Simulation summary

crystal  symmetry  method  result
La2Sn2O5Se2  I4/mmm  DFT-r2SCAN  density 6.127 g/cm³; mean distance to the nearest neighbour 2.306 Å; lattice constant a 4.061 Å; lattice constant c 24.76 Å; mean distance from the Sn site to its 5 nearest neighbours 2.065 Å
MnRh$_{2}$Se$_{6}$  C2/m, monoclinic  vdW-DF-C09  density of states within about 0.2 eV of the Fermi level 0.431 states/eV per atom; spin polarisation near the Fermi level -37.77 %; largest spin moment on one atom 1.832 μB